crystal	symmetry	functional	calculated energy gap [eV]
RhNiP	F-43m, no. 216	r2SCAN	0.00
chalcopyrite BeSiAs2	I-42d	DD-r2SCANH	1.74